Computed values

Compound	Case	Functional	Remark	C_Q (e²qQ/h) of ¹¹⁵In [MHz]	Quadrupole asymmetry parameter η
amorphous InGaZnO4 (cooled at 270 K/ps)	In atom (bonded to 6 O; 2.92 Å from the defect) at interstitial H (charge -1; as a hydroxyl; nearest metals Zn at 2.6 Å, In at 2.7 Å, In at 2.7 Å, In at 2.7 Å and In at 2.9 Å)	r²SCAN	such values missed their lab check, which had only other elements; a learned potential made the glass; it may ionize in a larger cell; metals trap two of the electrons, and in HSE06 such forms are almost never as stable as charge +1; the sign means little, as η is near 1	277	0.92